marcasite-type FeSe2 (No. 58)
functional: MS2
directionally averaged hole effective mass (harmonic mean): 0.648 m0

ScGe2SbTe5 (No. 156), biaxial ε_∥ = +0.5%, (10-10) plane
functional: rev-vdW-DF2
directionally averaged hole effective mass (harmonic mean): 0.140 m0
strain energy per atom: 0.330 meV per atom
mean in-plane stress (negative in compression): 0.386 GPa